{"formula": "oxygen vacancy (V_O) in the vicinity of the Si₄O₅N₂/Si(001) interface", "case": "4.7 Å into the amorphous Si4O5N2 from interface 1, total charge 0, reaction: among the atoms of Si-Si + a free H atom, a step that forms Si-H", "xc": "DFT-r2SCAN", "remark": "one path at one site in one model; a more direct path may be much lower; a doubtful saddle; no saddle lies above both ends; more than one step, with one saddle converged; not checked against measurements", "energy of the transition state relative to the neutral site alone and a free H atom [eV]": -0.14}
{"formula": "V_O near the interface of amorphous SiO₂ deposited on monolayer MoS₂", "case": "2.5 Å into the amorphous SiO2 from interface 1, total charge 0, reaction: among the atoms of Si-Si + a free H atom, a step that breaks S-H and Si-Si and forms Si-O and Si-H", "xc": "HSE06+D3(BJ)", "remark": "one path at one site in one model; a more direct path may be much lower; may include a change elsewhere in the stack; more than one step, with one saddle converged; not checked against measurements", "energy of the transition state relative to the neutral site alone and a free H atom [eV]": -0.14}
{"formula": "an O vacancy near the interface of orthorhombic Hf0.5Zr0.5O2(100) on amorphous SiO2", "case": "5.0 Å into the amorphous SiO2 from interface 1, total charge 0, reaction: Si-Si + a free H atom → Si• + H-Si, or a bridge of H", "xc": "DFT-r2SCAN", "remark": "one path at one site in one model; may include a change elsewhere in the stack; not checked against measurements", "energy of the transition state relative to the neutral site alone and a free H atom [eV]": -0.07, "energy of the final state relative to the neutral site alone and a free H atom [eV]": -1.60}
{"formula": "a regular Si-O bond near the interface of amorphous HfO2 on amorphous SiO2", "case": "1.3 Å into the amorphous SiO2 from interface 1, total charge 0, reaction: Si-O + a free H atom → Si• + H-O", "xc": "HISS", "remark": "one path at one site in one model; the bonds that change differ from those named; the path may cross electronic states; an end point may not be fully relaxed; more than one step, with one saddle converged; not checked against measurements", "energy of the transition state relative to the neutral site alone and a free H atom [eV]": 2.25}